{"formula": "spinel FeGa2O4", "xc": "r2SCAN+rVV10", "G-modulus [GPa]": 67.9, "E-modulus [GPa]": 183}
{"formula": "EuOs2P2", "sg": "I4/mmm", "xc": "r²SCAN", "G-modulus [GPa]": 60.1, "E-modulus [GPa]": 149}
{"formula": "Li4SiO4", "sg": "Cmcm", "experimental value": "Li4SiO4 (P21/m): Young's modulus 138 GPa (ceramic)", "xc": "r²SCAN", "G-modulus [GPa]": 59.8, "E-modulus [GPa]": 149}
{"formula": "Np2Rh2In", "sg": "P4/mbm", "xc": "r²SCAN", "G-modulus [GPa]": 34, "E-modulus [GPa]": 91}
{"formula": "HfNbNi4Si4", "sg": "P4/mmm", "xc": "r²SCAN", "G-modulus [GPa]": 86.5, "E-modulus [GPa]": 227}
{"formula": "EuCdSn", "sg": "P63mc", "xc": "r²SCAN", "G-modulus [GPa]": 33.5, "E-modulus [GPa]": 81}
{"formula": "Zr2Ni2In", "sg": "P4/mbm", "xc": "r²SCAN", "G-modulus [GPa]": 64, "E-modulus [GPa]": 166}
{"formula": "ZrPS", "sg": "P4/nmm", "case": "no spin", "xc": "r²SCAN", "G-modulus [GPa]": 55, "E-modulus [GPa]": 144}
{"formula": "NbBe3", "sg": "R-3m", "xc": "r²SCAN", "G-modulus [GPa]": 136, "E-modulus [GPa]": 316}
{"formula": "YNi3", "sg": "R-3m", "xc": "r²SCAN", "G-modulus [GPa]": 60, "E-modulus [GPa]": 157}
{"formula": "AuGa2", "sg": "Fm-3m", "xc": "GGA-PBE", "G-modulus [GPa]": 17, "E-modulus [GPa]": 47}
{"formula": "Ni2Al2Si", "sg": "P-3m1", "xc": "GGA-PBE", "G-modulus [GPa]": 89.7, "E-modulus [GPa]": 224}
{"formula": "TbCuGe", "sg": "P63/mmc", "case": "no spin", "xc": "r²SCAN", "G-modulus [GPa]": 61.9, "E-modulus [GPa]": 153}
{"formula": "CsTlCl3", "sg": "Fm-3m", "xc": "r2SCAN+rVV10", "G-modulus [GPa]": 8, "E-modulus [GPa]": 21}
{"formula": "MnFeO3(OH)", "sg": "P2_1", "xc": "r2SCAN+U", "G-modulus [GPa]": 112, "E-modulus [GPa]": 278}
{"formula": "WIrSi", "sg": "Pnma", "xc": "r²SCAN", "G-modulus [GPa]": 109.8, "E-modulus [GPa]": 292}
{"formula": "Lu2TiAl3", "sg": "R-3m", "xc": "r²SCAN", "G-modulus [GPa]": 69, "E-modulus [GPa]": 165}
{"formula": "URu2Si2", "sg": "I4/mmm", "xc": "r²SCAN", "G-modulus [GPa]": 92, "E-modulus [GPa]": 234}
{"formula": "Gd2Pt17", "sg": "P-6m2", "xc": "GGA-PBE", "G-modulus [GPa]": 70, "E-modulus [GPa]": 187}
{"formula": "MgGa3", "sg": "I4/mmm", "xc": "GGA-PBE", "G-modulus [GPa]": 13, "E-modulus [GPa]": 35}
{"formula": "Hf2Cu5In", "sg": "R-3m", "xc": "r²SCAN", "G-modulus [GPa]": 43, "E-modulus [GPa]": 116}
{"formula": "KRhTe2", "sg": "R-3m", "xc": "r²SCAN", "G-modulus [GPa]": 25, "E-modulus [GPa]": 63}
{"formula": "CuNiF4", "sg": "P2_1/c", "xc": "r²SCAN", "G-modulus [GPa]": 36, "E-modulus [GPa]": 98}
{"formula": "La3(CN2)4Br", "sg": "P2_1/m", "xc": "r2SCAN+rVV10", "G-modulus [GPa]": 34, "E-modulus [GPa]": 90}